amorphous phase of In-Ga-Zn-O with 1:4:1 cation stoichiometry, Ga atom (bonded to 4 O; 3.23 Å from the defect) at an O vacancy (charge +2; the missing O was bonded to 1 In and 2 Ga; nearest metals Ga at 2.6 Å, In at 2.6 Å, Ga at 2.8 Å, Ga at 3.0 Å and Ga at 3.2 Å)
functional: r2SCAN
remark: such values missed their lab check; a learned potential made the glass
quadrupole coupling C_Q of ⁷¹Ga: -11.0 MHz
field-gradient asymmetry η: 0.47